First-principles data

We ran DFT (r2SCAN) on H_i in UNiGa5 intermetallic (No. 123) and found that its binding energy of an extra hydrogen atom to the host lattice is -0.41 eV, its partial atomic volume of a single added H atom is 2.5 Å^3 and its change in total magnetization of the cell upon insertion of one H atom is 0.00 μB.
When Si:P (30 nm, 1×10²¹ cm⁻³) on Si:B (1×10¹⁸ cm⁻³) annealed 0.012 s at 1250 °C with interstitial ratio CI/CI* = 0.48 is calculated with VASP (LDA), the drive-in distance is 13.3 nm, the sheet resistance Rsq is 135 Ω/sq, the slope of the dopant profile at the junction is 1.38 nm/decade and the activated dopant concentration at the surface is 41.8 10¹⁹ cm⁻³.
We ran DFT (r2SCAN) on BaAl3 intermetallic (No. 119) (remark: the magnetic order is undecided) and found that its largest local moment is 0.06 μB, its μ0M is 0.03 T and its magnitude of the spin polarisation P at the Fermi energy is 3 %.
When the indium gallium sulfide InGaS3 (No. 9) is calculated with DFT (r2SCAN), the magnetic moment is 0.0 μB/atom.